DFT results

revTPSS predicts that a neutral vacancy on the boron sublattice in CaPt2B2C [I4/mmm] (30-atom supercell, referenced to the pure elements) (remark: doubtful: it includes the strain energy of another functional's geometry) has an E_form of 2.99 eV.

mBEEF predicts that a neutral vacancy on the indium sublattice (site 4 of 6) in In3NP2 [P3m1] (36-atom supercell, referenced to the pure elements) (remark: doubtful: it includes the strain energy of another functional's geometry) has an E_form of 4.09 eV.

PBEsol gives a neutral vacancy on the silicon sublattice in Y6Si2SbTe3 [P-1] (36-atom supercell, referenced to the pure elements) an E_form of 2.33 eV.

PBEsol gives a neutral In vacancy in BiInNi2O6 [R3] (40-atom cell, from the pure elements) (remark: doubtful: the cells may be in different spin or electronic states, so their differences needn't come from the stated change) an E_form of 4.42 eV.

HSE06 predicts that a neutral vacancy on the silicon sublattice in Mg2IrSi2 [P4/mbm] (40-atom supercell, referenced to the pure elements) (remark: doubtful: it includes the strain energy of another functional's geometry) has an E_form of 2.95 eV.

SevenNet-l3i5 (machine-learned potential) predicts that a neutral cesium antisite on the potassium site in Cs4KCuO2Se [P4/mmm] (36-atom supercell, referenced to the pure elements) has an E_form of 0.18 eV.

HSE06 predicts that a neutral Se-on-S antisite in FeSeS [P213] (24-atom cell, from the pure elements) (remark: doubtful: it includes the strain energy of another functional's geometry) has an E_form of 0.38 eV.

rVV10 predicts that a neutral Te-on-Mo antisite (site 3 of 4) in Mo4SSeTe6 [Cm] (24-atom cell, from the pure elements) has an E_form of 3.23 eV.

SCAN+rVV10 predicts that a neutral vacancy on the gold sublattice in RbK3Au2Sb2 [Pm] (32-atom supercell, referenced to the pure elements) (remark: doubtful: it includes the strain energy of another functional's geometry) has an E_form of 1.41 eV.

rVV10 gives the neutral niobium self-interstitial in SnZrNb2S8 [P2/m] (24-atom supercell, referenced to the pure elements) an E_form of -1.46 eV.

HSE06 gives neutral hydrogen in an interstitial position in CsNaPbF6 [P312] (27-atom supercell, referenced to the pure elements) an E_form of -0.21 eV.

PBEsol predicts that a neutral Ag vacancy in Sc3AgIn2 [P4/mmm] (24-atom cell, from the pure elements) has an E_form of 1.46 eV.

LDA gives a neutral Ir-on-Ni antisite in Hf5IrNi2 [Fmmm] (32-atom cell, from the pure elements) (remark: doubtful: it includes the strain energy of another functional's geometry) an E_form of -1.09 eV.

HSE06 gives a neutral carbon antisite on the silicon site in Sc2Mn2CSi2 [I4/mmm] (35-atom supercell, referenced to the pure elements) (remark: doubtful: it includes the strain energy of another functional's geometry) an E_form of -1.94 eV.

HSE06+D3(BJ) gives the neutral nitrogen self-interstitial in VNCl4 [P-1] (36-atom supercell, referenced to the pure elements) (remark: doubtful: it includes the strain energy of another functional's geometry) an E_form of -0.70 eV.

PET-MAD-S 1.6 (machine-learned potential) gives neutral hydrogen in an interstitial position in Zr5S2 [P-1] (supercell size: 28 atoms, chemical potential limit: S-rich) an E_form of -0.62 eV.